First-principles data

Al(N(CH3)2)(CH3)2 adsorbed on Mo(110)
functional: detailed balance with unit sticking on RPBE//rev-vdW-DF2
remark: the same calculation in rev-vdW-DF2 missed its lab check on binding energies; some starts fell apart, so it may be short-lived
log10 of the desorption rate constant in s⁻¹ (200 °C): 10.2
log10 of the desorption rate constant in s⁻¹ (300 °C): 11.8
log10 of the desorption rate constant in s⁻¹ (400 °C): 12.8

H₂O* on Si-terminated HfSi(210) (cell axes b < c < a)
functional: detailed balance with unit sticking on r²SCAN+rVV10//rev-vdW-DF2
remark: the same calculation in rev-vdW-DF2 missed its lab check on binding energies
log10 of the desorption rate constant in s⁻¹ (200 °C): 4.3
log10 of the desorption rate constant in s⁻¹ (300 °C): 6.1
log10 of the desorption rate constant in s⁻¹ (400 °C): 7.4

C₂H₆ on W(110)
functional: detailed balance with unit sticking on r²SCAN+rVV10//rev-vdW-DF2
remark: the same calculation in rev-vdW-DF2 missed its lab check on binding energies
log10 of the desorption rate constant in s⁻¹ (200 °C): 11.0
log10 of the desorption rate constant in s⁻¹ (300 °C): 11.5
log10 of the desorption rate constant in s⁻¹ (400 °C): 11.8

Al(CH3CH(CH2)CH3)3 adsorbed on Al/Ni-terminated NiAl(110)
functional: detailed balance with unit sticking on optB88-vdW//rev-vdW-DF2
remark: the same calculation in rev-vdW-DF2 missed its lab check on binding energies; some starts fell apart, so it may be short-lived
log10 of the desorption rate constant in s⁻¹ (200 °C): 4.6
log10 of the desorption rate constant in s⁻¹ (300 °C): 7.0
log10 of the desorption rate constant in s⁻¹ (400 °C): 8.7

HN(CH₃)₂ on Rh(111)
functional: detailed balance with unit sticking on optB88-vdW//rev-vdW-DF2
remark: the same calculation in rev-vdW-DF2 missed its lab check on binding energies
log10 of the desorption rate constant in s⁻¹ (200 °C): 2.6
log10 of the desorption rate constant in s⁻¹ (300 °C): 5.0
log10 of the desorption rate constant in s⁻¹ (400 °C): 6.8

HCN on Ir(211)
functional: detailed balance with unit sticking on r²SCAN+rVV10//rev-vdW-DF2
remark: the same calculation in rev-vdW-DF2 missed its lab check on binding energies
log10 of the desorption rate constant in s⁻¹ (200 °C): -7.3
log10 of the desorption rate constant in s⁻¹ (300 °C): -3.2
log10 of the desorption rate constant in s⁻¹ (400 °C): -0.4

SiH2I2 adsorbed on Ru/Si-terminated CsCl-type RuSi(110)
functional: detailed balance with unit sticking on optB88-vdW//rev-vdW-DF2
remark: the same calculation in rev-vdW-DF2 missed its lab check on binding energies
log10 of the desorption rate constant in s⁻¹ (200 °C): -1.1
log10 of the desorption rate constant in s⁻¹ (300 °C): 2.1
log10 of the desorption rate constant in s⁻¹ (400 °C): 4.2

AlBr3 adsorbed on Al-terminated Al3Ti(110)
functional: detailed balance with unit sticking on optB88-vdW//rev-vdW-DF2
remark: the same calculation in rev-vdW-DF2 missed its lab check on binding energies
log10 of the desorption rate constant in s⁻¹ (200 °C): -5.7
log10 of the desorption rate constant in s⁻¹ (300 °C): -1.9
log10 of the desorption rate constant in s⁻¹ (400 °C): 0.8

SiClI₃* on Si-terminated Mo₅Si₃(110)
functional: detailed balance with unit sticking on RPBE//rev-vdW-DF2
remark: the same calculation in rev-vdW-DF2 missed its lab check on binding energies; some starts fell apart, so it may be short-lived
log10 of the desorption rate constant in s⁻¹ (200 °C): 11.7
log10 of the desorption rate constant in s⁻¹ (300 °C): 12.7
log10 of the desorption rate constant in s⁻¹ (400 °C): 13.3

HCl on Al-terminated θ-CuAl₂(001)
functional: detailed balance with unit sticking on r²SCAN+rVV10//rev-vdW-DF2
remark: the same calculation in rev-vdW-DF2 missed its lab check on binding energies; some starts fell apart, so it may be short-lived
log10 of the desorption rate constant in s⁻¹ (200 °C): 12.0
log10 of the desorption rate constant in s⁻¹ (300 °C): 12.3
log10 of the desorption rate constant in s⁻¹ (400 °C): 12.5

CHCOH on Ru(0001)
functional: detailed balance with unit sticking on RPBE//rev-vdW-DF2
remark: the same calculation in rev-vdW-DF2 missed its lab check on binding energies
log10 of the desorption rate constant in s⁻¹ (200 °C): -10.9
log10 of the desorption rate constant in s⁻¹ (300 °C): -5.9
log10 of the desorption rate constant in s⁻¹ (400 °C): -2.4

surface-bound MoOI₂ on silicon-terminated tetragonal MoSi₂(112)
functional: detailed balance with unit sticking on r²SCAN+rVV10//rev-vdW-DF2
remark: the same calculation in rev-vdW-DF2 missed its lab check on binding energies; some starts fell apart, so it may be short-lived
log10 of the desorption rate constant in s⁻¹ (200 °C): -31.2
log10 of the desorption rate constant in s⁻¹ (300 °C): -22.4
log10 of the desorption rate constant in s⁻¹ (400 °C): -16.3

SiCl₄ on Si-terminated C54-TiSi₂(111)
functional: detailed balance with unit sticking on optB88-vdW//rev-vdW-DF2
remark: the same calculation in rev-vdW-DF2 missed its lab check on binding energies
log10 of the desorption rate constant in s⁻¹ (200 °C): 11.1
log10 of the desorption rate constant in s⁻¹ (300 °C): 11.8
log10 of the desorption rate constant in s⁻¹ (400 °C): 12.2

TaF₅* on Si-terminated TaSi₂(101̄2)
functional: detailed balance with unit sticking on r²SCAN+rVV10//rev-vdW-DF2
remark: the same calculation in rev-vdW-DF2 missed its lab check on binding energies
log10 of the desorption rate constant in s⁻¹ (200 °C): 7.0
log10 of the desorption rate constant in s⁻¹ (300 °C): 8.5
log10 of the desorption rate constant in s⁻¹ (400 °C): 9.5

SiCl₃N(C(CH₃)(NCH(CH₃)₂))(CH(CH₃)₂) on a CoSi(100) surface with Co and Si atoms in its terminating layer
functional: detailed balance with unit sticking on r²SCAN+rVV10//rev-vdW-DF2
remark: the same calculation in rev-vdW-DF2 missed its lab check on binding energies; a lower, chelated state may have been missed; the slab's lower magnetic state isn't used
log10 of the desorption rate constant in s⁻¹ (200 °C): 6.9
log10 of the desorption rate constant in s⁻¹ (300 °C): 8.9
log10 of the desorption rate constant in s⁻¹ (400 °C): 10.3

SiHBr3 adsorbed on Si-terminated NbSi2(10-12)
functional: detailed balance with unit sticking on r²SCAN+rVV10//rev-vdW-DF2
remark: the same calculation in rev-vdW-DF2 missed its lab check on binding energies; some starts fell apart, so it may be short-lived
log10 of the desorption rate constant in s⁻¹ (200 °C): 12.2
log10 of the desorption rate constant in s⁻¹ (300 °C): 12.9
log10 of the desorption rate constant in s⁻¹ (400 °C): 13.4

HF* on Si-terminated NiSi₂(111)
functional: detailed balance with unit sticking on rev-vdW-DF2
remark: this method missed its lab check on binding energies
log10 of the desorption rate constant in s⁻¹ (200 °C): 12.0
log10 of the desorption rate constant in s⁻¹ (300 °C): 12.2
log10 of the desorption rate constant in s⁻¹ (400 °C): 12.3

adsorbed CH₃NC(CH₃)NCH₂ on Al/Co-terminated CoAl(110)
functional: detailed balance with unit sticking on RPBE//rev-vdW-DF2
remark: the same calculation in rev-vdW-DF2 missed its lab check on binding energies
log10 of the desorption rate constant in s⁻¹ (200 °C): 8.1
log10 of the desorption rate constant in s⁻¹ (300 °C): 10.3
log10 of the desorption rate constant in s⁻¹ (400 °C): 11.7

Si-terminated CoSi₂(111) slab with adsorbed cyclo[CH₂CH₂CH₂CHCH]
functional: detailed balance with unit sticking on optB88-vdW//rev-vdW-DF2
remark: the same calculation in rev-vdW-DF2 missed its lab check on binding energies
log10 of the desorption rate constant in s⁻¹ (200 °C): 10.7
log10 of the desorption rate constant in s⁻¹ (300 °C): 11.9
log10 of the desorption rate constant in s⁻¹ (400 °C): 12.8

CH₃Cl on Co(0001)
functional: detailed balance with unit sticking on r²SCAN+rVV10//rev-vdW-DF2
remark: the same calculation in rev-vdW-DF2 missed its lab check on binding energies
log10 of the desorption rate constant in s⁻¹ (200 °C): 9.5
log10 of the desorption rate constant in s⁻¹ (300 °C): 10.4
log10 of the desorption rate constant in s⁻¹ (400 °C): 10.9

CH3Br adsorbed on Mo/N-terminated β-Mo2N(001)
functional: detailed balance with unit sticking on optB88-vdW//rev-vdW-DF2
remark: the same calculation in rev-vdW-DF2 missed its lab check on binding energies
log10 of the desorption rate constant in s⁻¹ (200 °C): 6.0
log10 of the desorption rate constant in s⁻¹ (300 °C): 7.4
log10 of the desorption rate constant in s⁻¹ (400 °C): 8.5

SiCl₃I on Ni-terminated delta-Ni₂Si(100) (axes b < a < c)
functional: detailed balance with unit sticking on r²SCAN+rVV10//rev-vdW-DF2
remark: the same calculation in rev-vdW-DF2 missed its lab check on binding energies
log10 of the desorption rate constant in s⁻¹ (200 °C): 1.7
log10 of the desorption rate constant in s⁻¹ (300 °C): 4.3
log10 of the desorption rate constant in s⁻¹ (400 °C): 6.1

AlBr₂I* on Al-terminated Al₃Ta(110)
functional: detailed balance with unit sticking on RPBE//rev-vdW-DF2
remark: the same calculation in rev-vdW-DF2 missed its lab check on binding energies
log10 of the desorption rate constant in s⁻¹ (200 °C): 2.0
log10 of the desorption rate constant in s⁻¹ (300 °C): 4.6
log10 of the desorption rate constant in s⁻¹ (400 °C): 6.4

CH₃CH(CH₃)OH on Cu(111)
functional: detailed balance with unit sticking on rev-vdW-DF2
remark: this method missed its lab check on binding energies
log10 of the desorption rate constant in s⁻¹ (200 °C): 11.0
log10 of the desorption rate constant in s⁻¹ (300 °C): 11.8
log10 of the desorption rate constant in s⁻¹ (400 °C): 12.4